Simulation summary

Crystal  Space group  Method  Remark  Energy of mixing ΔE_mix (reference states: InSe and InS, both in space group R3m) [meV atom⁻¹]
In₂SeS  R3m, no. 160  r2SCAN+rVV10  doubtful: the cell and its end members may not have kept one structure  6.326